First-principles data

Pt8ReO4(PO4)(SO4)6 (P-4) by HSE06 => calculated fundamental gap including spin–orbit effects 1.01 eV